When VS2IBr (space group P-1) is calculated with rVV10 (remark: without LO-TO splitting), the highest Γ-point phonon frequency is 568 1/cm.
We ran HSE06 on CuSc3As2Te2 (space group P-4m2) and found that its calculated bandgap is 1.2 eV.